DFT results

## monoclinic O5SiSrTi (space group #15)
r2SCAN with HSE06 band edges results
remark: only lower bounds
n-type Fermi-level limit below the conduction band edge: -0.42 eV

## monoclinic AsIn3Se3 (space group #8)
r2SCAN+rVV10 with HSE06 band edges results
n-type Fermi-level limit below the conduction band edge: -0.28 eV

## monoclinic PZT 80/20 (space group #8)
r2SCAN with HSE06 band edges results
remark: only lower bounds
n-type Fermi-level limit below the conduction band edge: 1.29 eV

## tetragonal FPSrZn (space group #129)
r2SCAN with HSE06 band edges results
n-type Fermi-level limit below the conduction band edge: 0.18 eV

## orthorhombic palladium disulfide
r2SCAN+rVV10 with HSE06 band edges results
n-type Fermi-level limit below the conduction band edge: -0.10 eV

## orthorhombic rubidium hafnium fluoride RbHfF5 (space group #64)
r2SCAN with HSE06 band edges results
remark: only lower bounds
n-type Fermi-level limit below the conduction band edge: 1.34 eV

## triclinic C4H8Li2O8 (space group #2)
r2SCAN+rVV10 with HSE06 band edges results
remark: only lower bounds
n-type Fermi-level limit below the conduction band edge: 2.16 eV

## low-temperature Ag7PS6 argyrodite
r2SCAN with HSE06 band edges results
n-type Fermi-level limit below the conduction band edge: 0.58 eV